With DFT (r2SCAN), we obtain for CdZn₅SSe₅ [Pm] an energy of formation of -0.84 eV/atom. Calculations on rocksalt lead selenide (+2.4% (110) biaxial strain) with HSE12 yield a calculated band gap of 0.82 eV. In the lab, unstrained PbSe (Fm-3m) shows a band gap of 0.28 eV (300 K). Calculations on ordered LaSn₀.₂₅Ge₀.₇₅ [Cm] (-3% (010) biaxial strain) with DFT (r2SCAN) yield a lattice constant a of 9.124 Å, a lattice constant b of 8.616 Å, a lattice constant c of 6.029 Å, a density of 6.758 g/cm³, a mean distance to the nearest neighbour of 2.951 Å and a shortest distance from Sn to its first shell of neighbours of 2.864 Å. With evGW0@PBEsol, we obtain for Sr₂TlIO₆ [R3] a calculated band gap of 4.56 eV. With DFT (PBEsol), we obtain for Na₂BaS₂ [P3̄m1] an elastic Debye temperature of 291.8 K. Calculations on CrIrAu₂ [P4/mmm] with MACE-MPA-0 (machine-learned potential) yield a highest zone-centre vibration of the computed cell of 207.5 cm⁻¹ and an energy of mixing from CrIr3 and CrAu3 in the Pm-3m structure of 226.4 meV/atom. With BEEF-vdW, we obtain for Hf₂Zr₂O [P4/mmm] (remark: without LO-TO splitting) a top optical phonon of 438 cm-1. Calculations on CdZn₂O₃ [P31m] (in the MgZn₂O₃ lattice) with SOGGA (remark: doubtful: the gap is so narrow that the bands may be crossed or inverted) yield a calculated band gap of 0.11 eV. Calculations on TiGeO4 [Cmmm] (on the lattice of HfGeO4) with mTASK yield a calculated band gap of 2.11 eV. Calculations on Hf3S3Se2Te [P3m1] (+1.5% biaxial strain in the (0001) plane) with r2SCAN+D3(BJ) yield a strain normal to the (0001) plane of -0.719 %. Calculations on MgTiCu₄ [Cmmm] with DFT (r2SCAN) yield a density of 6.806 g/cm³, a mean distance to the nearest neighbour of 2.568 Å, a lattice constant a of 4.412 Å, a lattice constant b of 8.152 Å, a lattice constant c of 4.428 Å and a mean distance from the Cu site to its 10 nearest neighbours of 2.615 Å. With DFT (PBEsol), we obtain for La₂InCd [P4/mmm] an energy of formation of -0.41 eV/atom.